With r²SCAN ΔSCF on r²SCAN+rVV10 geometries, we obtain for a surface O atom (bonded to 3 Al, and to Mo of the adsorbate; 0.1 Å below the adsorbate-free surface's top heavy atom) beside the adsorbed product of the step MoF6 → MoF5* + F* on pristine α-Al<sub>2</sub>O<sub>3</sub>(0001) (θ = 0.73 nm⁻²) (remark: its lab check passed, but had no case like this; the product may have lower forms; less sure, as electrons probably drifted into a level that the hole pulls down) an O 1s binding energy (referenced to the vacuum level of the adsorbate-free surface, calibrated to one measured line) of 536.07 eV, a XPS chemical shift of O 1s from the substrate component of 0.74 eV and a final-state term of ΔE<sub>B</sub>(O 1s) relative to the substrate peak of -0.38 eV. Calculations on an O atom (in Cl2HMoO2; bonded to Mo) of the adsorbed product of the step O-MoOCl3* + H2O → O-MoOCl2(OH)* + HCl (earlier: MoOCl4 binds at O-H and loses Cl as HCl) on α-cristobalite SiO2(101) with 4.9 single silanols per nm² (coverage 0.61 per nm²) with r²SCAN ΔSCF on r²SCAN+rVV10 geometries (remark: its lab check passed, but had no case like this; the product may have lower forms) yield an O 1s binding energy (referenced to the vacuum level of the adsorbate-free surface, calibrated to one measured line) of 537.65 eV, a XPS chemical shift of O 1s from the substrate component of -0.32 eV, an O 1s BE shift from the substrate line (initial-state part only) of 1.28 eV and a final-state term of ΔE<sub>B</sub>(O 1s) relative to the substrate peak of -1.60 eV. Calculations on a surface O atom (bonded to Hf, and to C of the adsorbate; 0.4 Å above the adsorbate-free surface's top heavy atom) beside reacted acetic acid (split into C2H3O (on Hf and O) and OH (on Hf)) on clean (001) face of HfO<sub>2</sub> in the monoclinic phase (θ = 0.95 nm⁻²) with r²SCAN ΔSCF on r²SCAN+rVV10 geometries (remark: its lab check passed, but had no case like this; the surface is metastable, as it has a lower form; other products may be lower) yield an O 1s binding energy (referenced to the vacuum level of the adsorbate-free surface, calibrated to one measured line) of 538.23 eV, a XPS chemical shift of O 1s from the substrate component of 2.18 eV, an O 1s BE shift from the substrate line (initial-state part only) of 1.22 eV and a final-state term of ΔE<sub>B</sub>(O 1s) relative to the substrate peak of 0.96 eV.